Formula	Space group	Case	Theory	Remark	Result
copper	Fm-3m, #225	atomic phosphorus adsorbed on the (111) surface, unreconstructed, with the A step (close-packed, with a square microfacet), on the vicinal (557) surface with terraces 12.4 Å wide, one P per 7.6 Å of step	GGA-PBEsol	the same calculation in r2SCAN+rVV10 missed its lab check	step-edge binding energy E<sub>b</sub> (most favourable terrace site to most favourable step site, positive for attraction to the step) 0.96 eV; step energy change Δβ per unit length (P moved from terrace to step) -127 meV/Å; log₁₀ of the step/terrace Boltzmann population ratio per site at 25 °C (lowest-energy site of each, dilute limit) 16.3; log₁₀ of the step/terrace Boltzmann population ratio per site at 200 °C (lowest-energy site of each, dilute limit) 10.2; log₁₀ of the step/terrace Boltzmann population ratio per site at 400 °C (lowest-energy site of each, dilute limit) 7.2
Mo	Im-3m	solute Pb on the (110) surface, unreconstructed, with the step along [1-11], on the vicinal (5 4 -1) surface with terraces 11.5 Å wide, one Pb per 8.1 Å of step	r²SCAN+rVV10 on rescaled PBEsol geometries	this method missed its lab check	step-edge binding energy E<sub>b</sub> (most favourable terrace site to most favourable step site, positive for attraction to the step) 0.32 eV; step energy change Δβ per unit length (Pb moved from terrace to step) -40 meV/Å; log₁₀ of the step/terrace Boltzmann population ratio per site at 25 °C (lowest-energy site of each, dilute limit) 5.5; log₁₀ of the step/terrace Boltzmann population ratio per site at 200 °C (lowest-energy site of each, dilute limit) 3.5; log₁₀ of the step/terrace Boltzmann population ratio per site at 400 °C (lowest-energy site of each, dilute limit) 2.4
aluminum	Fm-3m, #225	Cu solute atom at the (111) surface, unreconstructed, with the B step (close-packed, with a triangular microfacet), on the vicinal (332) surface with terraces 13.1 Å wide, one Cu per 8.5 Å of step	r²SCAN+rVV10 on rescaled PBEsol geometries	this method missed its lab check	step-edge binding energy E<sub>b</sub> (most favourable terrace site to most favourable step site, positive for attraction to the step) 0.15 eV; step energy change Δβ per unit length (Cu moved from terrace to step) -17 meV/Å; log₁₀ of the step/terrace Boltzmann population ratio per site at 25 °C (lowest-energy site of each, dilute limit) 2.5; log₁₀ of the step/terrace Boltzmann population ratio per site at 200 °C (lowest-energy site of each, dilute limit) 1.6; log₁₀ of the step/terrace Boltzmann population ratio per site at 400 °C (lowest-energy site of each, dilute limit) 1.1
ruthenium	P6<sub>3</sub>/mmc, #194	W solute atom at the (0001) surface, unreconstructed, with the B step (close-packed, with a triangular microfacet), on the vicinal (01-19) surface with terraces 10.5 Å wide on average, between A and B steps in turn, one W per 8.1 Å of step	RPBE on rescaled PBEsol geometries	the same calculation in r2SCAN+rVV10 missed its lab check	step-edge binding energy E<sub>b</sub> (most favourable terrace site to most favourable step site, positive for attraction to the step) 0.33 eV; step energy change Δβ per unit length (W moved from terrace to step) -41 meV/Å; log₁₀ of the step/terrace Boltzmann population ratio per site at 25 °C (lowest-energy site of each, dilute limit) 5.7; log₁₀ of the step/terrace Boltzmann population ratio per site at 200 °C (lowest-energy site of each, dilute limit) 3.6; log₁₀ of the step/terrace Boltzmann population ratio per site at 400 °C (lowest-energy site of each, dilute limit) 2.5
ruthenium aluminide	Pm-3m, #221	atomic chlorine adsorbed on the (110) surface, unreconstructed, with the step along [1-11], on the vicinal (5 4 -1) surface with terraces 10.9 Å wide, one Cl per 10.3 Å of step	RPBE on rescaled PBEsol geometries	the same calculation in r2SCAN+rVV10 missed its lab check	step-edge binding energy E<sub>b</sub> (most favourable terrace site to most favourable step site, positive for attraction to the step) 0.41 eV; step energy change Δβ per unit length (Cl moved from terrace to step) -39 meV/Å; log₁₀ of the step/terrace Boltzmann population ratio per site at 25 °C (lowest-energy site of each, dilute limit) 6.9; log₁₀ of the step/terrace Boltzmann population ratio per site at 200 °C (lowest-energy site of each, dilute limit) 4.4; log₁₀ of the step/terrace Boltzmann population ratio per site at 400 °C (lowest-energy site of each, dilute limit) 3.1